Calculated properties

crystal	symmetry	case	theory	remark	E_surf [J/m²]
Bi2FeMoO7	P41	(110) surface	r²SCAN+rVV10	-	0.8
monoclinic VSCl (102̄) surface	P2₁/m	-	r²SCAN+rVV10	-	0.3
AgAlO2	Pna21	(110) surface	r²SCAN	-	1.2
ScMgCF	P63mc	(0001) surface	r²SCAN	may be polar	0.9
tetragonal Mn₂Cr₃ (118) surface	I4/mmm	-	r²SCAN+rVV10	-	2.8
hexagonal BeMn₃Nb₂ (202̄3) surface	P6₃/mmc	-	r²SCAN	-	2.5
Li2CdSnGe	Imma	(013) surface	r²SCAN	-	0.5
hexagonal Be₃CuTi₂ (0001) surface	P6₃/mmc	-	r²SCAN	-	2.4